First-principles data

HSE12s gives a neutral Ga-on-Ir antisite in BaCaIrGa (R3m) (28-atom cell) a density of states within about 0.4 eV of the Fermi level of 0.666 states/eV per atom.

BEEF-vdW predicts that As incorporated on the Ge sublattice in tetragonal BaRh₂Ge₂ (I4/mmm, tetragonal) (10% As) has a density of states within about 0.4 eV of the Fermi level of 0.415 states/eV per atom.

optB88-vdW predicts that a neutral Ru self-interstitial in tetragonal SrRuP (P4/nmm, tetragonal) (24-atom cell) has a density of states within about 0.4 eV of the Fermi level of 0.548 states/eV per atom.

HSE06 predicts that neutral interstitial B in tetragonal NbCrN (P4/nmm, tetragonal) (24-atom cell) has a density of states within about 0.4 eV of the Fermi level of 0.265 states/eV per atom.

r2SCAN+SOC gives tetragonal BaTeSe₂ (P4mm, tetragonal) a density of states within about 0.4 eV of the Fermi level of 0.225 states/eV per atom.

PBEsol predicts that Bi incorporated on the Ti sublattice (site 1 of 4) in rhombohedral Ti₇NbN₈ (R3̄m, rhombohedral) (3.57% Bi) has a density of states within about 0.4 eV of the Fermi level of 0.414 states/eV per atom.

PBEsol gives neutral Sn on the Au site in monoclinic AuSn₃ (C2, monoclinic) (32-atom cell) a density of states within about 0.4 eV of the Fermi level of 0.456 states/eV per atom.

PBEsol gives a neutral Mg self-interstitial in monoclinic SrMg₈Zn₄ (C2/m, monoclinic) (26-atom cell) a density of states within about 0.4 eV of the Fermi level of 0.356 states/eV per atom.

HSE06 gives tetragonal Zr₅AlPb₂ (I4/mcm, tetragonal) a density of states within about 0.4 eV of the Fermi level of 0.714 states/eV per atom.

HSE06 predicts that Re incorporated on the Si sublattice in CsCl-type ruthenium monosilicide (Pm3̄m, cubic) (1 in 16) has a density of states within about 0.4 eV of the Fermi level of 0.123 states/eV per atom, a spin polarisation near the Fermi level of 1.66 %, a net spin moment of the cell of 2.463 μB and a largest spin moment on one atom of 1.657 μB.

LDA predicts that a neutral vacant As site in orthorhombic GaAlNAs (P222₁, orthorhombic) (32-atom cell) has a density of states within about 0.4 eV of the Fermi level of 0.142 states/eV per atom.

r2SCAN predicts that a neutral S vacancy in La3Se2S (P-3m1) (24-atom cell) has a density of states within about 0.4 eV of the Fermi level of 0.606 states/eV per atom.

AM05 gives hexagonal Ti₃Se₄ (P6₃/m, hexagonal) a density of states within about 0.4 eV of the Fermi level of 0.619 states/eV per atom.

PBEsol predicts that a neutral Zn-on-Ge antisite in Ba4Zn3Ge (Pmm2) (32-atom cell) has a density of states within about 0.4 eV of the Fermi level of 0.836 states/eV per atom.

GAM predicts that a neutral vacant Ti site in tetragonal YTi₂Rh₂ (I4/mmm, tetragonal) (25-atom cell) has a density of states within about 0.4 eV of the Fermi level of 0.978 states/eV per atom.

r2SCAN+rVV10 gives monoclinic Ge₃Sb₂SeTe₅ (Cm, monoclinic) (remark: doubtful) a density of states within about 0.4 eV of the Fermi level of 0.231 states/eV per atom.

LDA predicts that a neutral vacant Te site (next to 6 In) in rhombohedral ordered In₀.₅Ga₀.₅S₀.₂₅Te₀.₇₅ (R3m, rhombohedral) (32-atom cell) has a density of states within about 0.4 eV of the Fermi level of 0.372 states/eV per atom.

HISS predicts that a neutral vacant Mg site in triclinic SrMg₂Sn₄ (P1̄, triclinic) (28-atom cell) has a density of states within about 0.4 eV of the Fermi level of 0.294 states/eV per atom.

PBEsol predicts that a neutral vacant Mg site in tetragonal MgAg₂Cu (I4̄m2, tetragonal) (36-atom cell) has a density of states within about 0.4 eV of the Fermi level of 0.301 states/eV per atom.

PBEsol gives Pt incorporated on the Pd sublattice (site 1 of 4) in tetragonal MoPd₉Ag₂ (P4/mmm, tetragonal) (1 in 18) a density of states within about 0.4 eV of the Fermi level of 1.006 states/eV per atom.

r2SCAN+SOC gives a neutral Sn self-interstitial in monoclinic Rh₄Sn₃Sb (Pm, monoclinic) (32-atom cell) (remark: doubtful: a label or description may not fit the structure that was computed) a density of states within about 0.4 eV of the Fermi level of 0.392 states/eV per atom.

r2SCAN predicts that Zr incorporated on the La sublattice (site 1 of 2) in hexagonal lanthanum aluminum germanide (P6₃/mmc, hexagonal) (1 in 12) has a density of states within about 0.4 eV of the Fermi level of 0.393 states/eV per atom.

r2SCAN predicts that monoclinic Ti₂Mo₄Si₅ (C2/c, monoclinic) has a density of states within about 0.4 eV of the Fermi level of 0.581 states/eV per atom.

r2SCAN predicts that Ti5Te4 (I4/m) has a density of states within about 0.4 eV of the Fermi level of 0.852 states/eV per atom.

PBEsol predicts that Fe incorporated on the Co sublattice in monoclinic Co₂NiAgAl₄ (C2/m, monoclinic) (1 in 8) has a density of states within about 0.4 eV of the Fermi level of 0.478 states/eV per atom, a spin polarisation near the Fermi level of 0.18 %, a net spin moment of the cell of 0.852 μB and a largest spin moment on one atom of 0.245 μB.

HSE06 gives a neutral vacant Zn site (next to 3 Zn) in orthorhombic Y₂PtZn₃ (Pmm2, orthorhombic) (24-atom cell) a density of states within about 0.4 eV of the Fermi level of 0.560 states/eV per atom.

HSE06 predicts that a neutral vacant Cu site (next to 3 Ag, 5 Co and 4 Cu) in monoclinic Co₃Ag₂Cu₃ (Cm, monoclinic) (24-atom cell) (remark: doubtful: the cells may be in different spin or electronic states, so their differences needn't come from the stated change) has a density of states within about 0.4 eV of the Fermi level of 0.253 states/eV per atom, a spin polarisation near the Fermi level of -15.01 %, a net spin moment of the cell of 18.06 μB and a largest spin moment on one atom of 2.295 μB.

optB88-vdW gives tetragonal Ta₂Pd₉Zn (P4/mmm, tetragonal) (remark: doubtful) a density of states within about 0.4 eV of the Fermi level of 0.507 states/eV per atom.

MS0 predicts that Ta7MoSi4 (Imma) (far pair) has a density of states within about 0.4 eV of the Fermi level of 0.606 states/eV per atom.

WC predicts that the (112̄0) face of hexagonal ZrCuAl (P6̄m2, hexagonal) (4.2 Å film) has a density of states within about 0.4 eV of the Fermi level of 1.103 states/eV per atom.

PBEsol gives triclinic V₉Zn₂Si₁₆ (P1, triclinic) (close pair) a density of states within about 0.4 eV of the Fermi level of 0.469 states/eV per atom.

r2SCAN+SOC predicts that a neutral vacant Ca site in tetragonal ordered Ba₁.₅Ca₀.₅Mg (P4/mmm, tetragonal) (24-atom cell) has a density of states within about 0.4 eV of the Fermi level of 1.111 states/eV per atom.